Calculated properties

We ran r2SCAN on intermetallic Mg3Ga (space group I4/mmm) and found that its unscreened Drude plasma energy is 7.96 eV, its minimum Drude plasma frequency over polarization directions is 7.83 eV, its lowest plasmon frequency is 12.11 eV, its −ε′/ε″ (633 nm) is 1.8, its fraction of incident sunlight absorbed by an opaque specimen is 16 % and its daylight transmission at 10 nm thickness is 17 %.
When Ni2PdGe4 (space group R-3m) is calculated with r2SCAN, the unscreened Drude plasma energy is 6.37 eV, the minimum Drude plasma frequency over polarization directions is 4.27 eV, the lowest plasmon frequency is 17.48 eV, the −ε′/ε″ (633 nm) is 0.13, the fraction of incident sunlight absorbed by an opaque specimen is 36 % and the daylight transmission at 10 nm thickness is 23 %.